First-principles data

At the r2SCAN shifted to the HSE06 gap level, trigonal potassium radium copper fluoride (KRaCuF₆) (P312) shows a refractive index at long wavelengths of 1.52, an electronic permittivity of 2.30, a refractive index at 589 nm of 1.54, a birefringence at long wavelengths of 0.001, a birefringence at 589 nm of 0.001 and a Abbe number of 28.